Calculated properties

Within HSE06 on r2SCAN geometries, an In atom (bonded to 5 O; 3.94 Å from the defect) at an O vacancy holding one H (charge -1; as H on metal; the missing O was bonded to 2 In, 1 Ga and 1 Zn; nearest metals In at 1.3 Å, In at 2.1 Å, Ga at 2.3 Å, Zn at 2.7 Å and Ga at 3.4 Å) in amorphous phase of InGaZnO4 (3 K/ps quench) (remark: such values missed their lab check, which had only other elements; a learned potential made the glass; metals trap two of the electrons, and in HSE06 such forms are almost never as stable as charge +1) is found to have a ¹¹⁵In C_Q of 176 MHz.